Simulation summary

TaWSe₄ [P-6m2, No. 187], +2% uniaxial strain along [11-20] by PBE+D3(BJ) → near-Fermi-level density of states (DOS, window half-width ≈ 0.2 eV) 0.430 states/eV per atom, energy difference ΔE with respect to the unstrained lattice 3.833 meV/atom, uniaxial tensile stress (negative in compression) 3.032 GPa
RuIr₃Ni₂Si₃ [P3m1, No. 156] by r2SCAN meta-GGA → near-Fermi-level density of states (DOS, window half-width ≈ 0.2 eV) 0.647 states/eV per atom
CuSb2Au [Cmmm] by LDA (VWN) → near-Fermi-level density of states (DOS, window half-width ≈ 0.2 eV) 0.396 states/eV per atom
TaNb₂C₃ [P-6m2, No. 187] by r2SCAN meta-GGA → near-Fermi-level density of states (DOS, window half-width ≈ 0.2 eV) 0.793 states/eV per atom, arithmetic mean of the Voigt and Reuss shear moduli 111.2 GPa, Hill-averaged Young's modulus 295.4 GPa, elastic modulus C11 495.6 GPa, elastic modulus C12 172.9 GPa, elastic modulus C13 134.3 GPa
L12 ScGa₃, on the lattice of ScAl3 by r2SCAN meta-GGA → near-Fermi-level density of states (DOS, window half-width ≈ 0.2 eV) 0.398 states/eV per atom, ⟨vF⟩ 7.148 10⁵ m/s, arithmetic mean of the Voigt and Reuss shear moduli 40.59 GPa, Hill-averaged Young's modulus 104.0 GPa, elastic modulus C11 141.7 GPa, elastic modulus C12 48.36 GPa
Pb₂NbTiO₆ [P4mm, No. 99] by DFT (PBEsol) → near-Fermi-level density of states (DOS, window half-width ≈ 0.2 eV) 0.269 states/eV per atom
BVS4 [Cmmm], at 15 GPa by DFT (PBEsol) → near-Fermi-level density of states (DOS, window half-width ≈ 0.2 eV) 0.461 states/eV per atom, maximum site-projected spin moment 0.092 μB, spin polarization ratio near the Fermi energy 10.21 %
Hf₂WC₃ [I4/mmm, No. 139] by DFT (PBEsol) → near-Fermi-level density of states (DOS, window half-width ≈ 0.2 eV) 0.344 states/eV per atom
Pt₂Pd₂GeSi₃ [Pm, No. 6], -2.25% uniaxial strain along [010], other dimensions held by DFT (PBEsol) → near-Fermi-level density of states (DOS, window half-width ≈ 0.2 eV) 0.277 states/eV per atom, energy difference ΔE with respect to the unstrained lattice 5.479 meV/atom, uniaxial tensile stress (negative in compression) -5.069 GPa
NbWSe4 [P-6m2], -2.4% biaxial strain in the (0001) plane by r2SCAN meta-GGA → near-Fermi-level density of states (DOS, window half-width ≈ 0.2 eV) 0.435 states/eV per atom
La₂AgZnSb₄ [P-4m2, No. 115], -3% biaxial strain in the (001) plane by DFT (PBE) → near-Fermi-level density of states (DOS, window half-width ≈ 0.2 eV) 0.237 states/eV per atom, energy difference ΔE with respect to the unstrained lattice 17.10 meV/atom, half-trace of the in-plane stress tensor (compression negative) -3.460 GPa
LuTe [Fm-3m], on the lattice of LaTe by DFT (PBEsol) → near-Fermi-level density of states (DOS, window half-width ≈ 0.2 eV) 0.860 states/eV per atom, ⟨vF⟩ 6.102 10⁵ m/s
NbTiGeSi₃ [C2, No. 5] by DFT (PBE) → near-Fermi-level density of states (DOS, window half-width ≈ 0.2 eV) 0.274 states/eV per atom
ThSbS [P4/nmm, No. 129], on the lattice of ThSbSe by r2SCAN meta-GGA (remark: doubtful) → near-Fermi-level density of states (DOS, window half-width ≈ 0.2 eV) 0.424 states/eV per atom
GeTiN2 [R-3m], at 15 GPa by DFT (PBEsol) (remark: doubtful) → near-Fermi-level density of states (DOS, window half-width ≈ 0.2 eV) 0.208 states/eV per atom
WNbTe₄, 2D form by DFT-LDA → near-Fermi-level density of states (DOS, window half-width ≈ 0.2 eV) 0.673 states/eV per atom